First-principles data

Q: What does HSE06 give for MoMnLiO4F in P-1, no. 2?
A: The theoretical energy band gap is 3.4 eV.

Task: estimate the r²SCAN+rVV10 result for Bi2GaZr5 in Pnma, no. 62.
Answer: theoretical energy band gap 0.0 eV

Task: estimate the HSE06 result for MoP2S2 in P-3m1, no. 164.
Answer: theoretical energy band gap 1.1 eV

Q: What does r²SCAN+rVV10 give for ScAg3Sb2 in Amm2?
A: The theoretical energy band gap is 0.0 eV.